Formula & Theory & Remark & Activation barrier relative to the adsorbed reactant [eV] \\
\hline
surface reaction cyclo[C(CHCH3)CHCHCHCHCH](ads) → cyclo[C(CHCH2)CHCHCHCHCH](ads) + H(ads) on Mo(111) & r2SCAN+rVV10//rev-vdW-DF2 & the same calculation in rev-vdW-DF2 missed its lab check & 0.42 \\
surface reaction SiIN(C(CH3)(NCH3))(CH3)(ads) → SiN(C(CH3)(NCH3))(CH3)(ads) + I(ads) on δ-Ni2Si(100) (Ni termination, b < a < c setting) & r2SCAN+rVV10//rev-vdW-DF2 & the same calculation in rev-vdW-DF2 missed its lab check; an adsorbate has partly split & 0.06 \\